## VBO3 (R-3)
r2SCAN results
remark: not the ground state
largest spin moment on one atom: 1.833 μB

## Fe6GaGe2 (P-62m)
MACE-MPA-0 (machine-learned potential) results
elastic constant C44: 51.70 GPa
Poisson's ratio (Hill average): 0.389
longitudinal speed of sound in a polycrystal: 5.013 km/s
transverse speed of sound in a polycrystal: 2.138 km/s
elastic Debye temperature: 309.3 K

## Pd3Te8 (R-3), +2.4% uniaxial strain along [0001], other dimensions held
r2SCAN results
density of states within about 0.4 eV of the Fermi level: 0.524 states/eV per atom
energy relative to the unstrained cell: 4.947 meV/atom
uniaxial stress, positive in tension: 2.451 GPa

## Ga2InNAs2 (P3m1)
PET-OMat-S (machine-learned potential) results
lowest optical phonon at the zone centre (negative if imaginary): 25.34 cm⁻¹